formula; symmetry; case; method; remark; result
Hg6ZnCd5Se4Te8; Fmm2; +3.6% [100]/[010] shear strain; HSE; -; theoretical energy band gap 0.47 eV
Ni5CuSb2; R-3m; ordered R-3m structure with 100% unlike-atom pairs; MACE-MPA-0 (machine-learned potential); -; volume per atom 13.1 Å³/atom
TaNb2VO10; Cm; external pressure of 2 GPa; r²SCAN; doubtful; effective mass of electrons 0.69 m0
VRhPd6; P4/mmm; -; r²SCAN; -; Debye temperature from elastic constants 353.5 K
LaTlInBiSe4; P2/m; -; TM; -; formation energy per atom -0.88 eV per atom
Ca2CoZnO2S2; P3m1; -; r²SCAN; -; net spin moment 0.38 μB/atom
MnCoPt6Ni6; Cm; -; GGA-PBEsol; -; "near-Fermi-level density of states (DOS, window half-width ≈ 0.4 eV) 1.307 states/eV per atom; spin polarisation in the vicinity of the Fermi level -38.91 %; maximum atom-resolved spin moment 3.281 μB"
NaAcFeH6; P3m1; -; mBEEF; -; effective mass of electrons 1.06 m0